MoY3C3 [Cmcm], neutral molybdenum-on-yttrium antisite defect (site 1 of 2), 28-atom cell, from the pure elements by PBEsol → defect formation energy 1.13 eV
FrBrCl3 [P1], neutral bromine-on-chlorine antisite defect (site 4 of 6), 30-atom cell, from the pure elements by HSE06 (remark: doubtful: it includes the strain energy of another functional's geometry) → defect formation energy -0.09 eV
CaPd2P2 [P2/m], neutral Ca vacancy, 30-atom cell, from the pure elements by r2SCAN → defect formation energy 3.16 eV
GaNi6Fe [P4/mmm], neutral vacant gallium site, 32-atom cell, from the pure elements by PET-OMat-S (machine-learned potential) → defect formation energy 2.77 eV
MnScGe [P31m], neutral scandium-on-manganese antisite defect, 27-atom cell, from the pure elements by PET-OMat-S (machine-learned potential) → defect formation energy 0.13 eV
SnAl2Sr3O9 [P-3m1], neutral vacant strontium site (site 2 of 2), 45-atom cell, from the pure elements by SevenNet-l3i5 (machine-learned potential) → defect formation energy 8.40 eV
HfTiMo2N2 [Pm], neutral Hf-on-Ti antisite, 24-atom cell, from the pure elements by r²SCAN+SOC (remark: doubtful: it includes the strain energy of another functional's geometry) → defect formation energy 0.38 eV
AlTi4AsN2 [P-6m2], neutral vacant nitrogen site, 32-atom cell, from the pure elements by r2SCAN → defect formation energy 4.71 eV
Mg2CdZn5O8 [P3m1], neutral Zn vacancy (site 2 of 5), 64-atom cell, from the pure elements by r2SCAN → defect formation energy 6.19 eV
Al2Cu5V [Pmmm], neutral copper-on-vanadium antisite defect, 32-atom cell, from the pure elements by PET-OMat-S (machine-learned potential) → defect formation energy -0.35 eV
VZrI6 [P-31m], neutral vacant iodine site, 24-atom cell, from the pure elements by LDA (remark: not the ground state) → defect formation energy 2.89 eV
V8Ta3Hf [P3m1], neutral vacant tantalum site (next to 1 Hf, 3 Ta and 12 V), 36-atom cell, from the pure elements by HSE06 (remark: doubtful: it includes the strain energy of another functional's geometry) → defect formation energy 5.91 eV
AlAg7 [P-1], neutral vacant silver site (site 4 of 4), 24-atom cell, Ag-rich by LDA (remark: doubtful: it includes the strain energy of another functional's geometry) → defect formation energy 1.17 eV
AuLaSi [P6_3mc], neutral gold-on-silicon antisite defect, 24-atom cell, from the pure elements by PET-OMAD-S (machine-learned potential) → defect formation energy 0.61 eV
ThLi2Cs2Se4 [C2/m], neutral vacant cesium site, 27-atom cell, from the pure elements by TM (remark: doubtful: it includes the strain energy of another functional's geometry) → defect formation energy 3.56 eV
Zr2TaNbTe8 [P-3m1], neutral Zr vacancy, 36-atom cell, from the pure elements by HSE06+D3(BJ) (remark: doubtful: it includes the strain energy of another functional's geometry) → defect formation energy 5.54 eV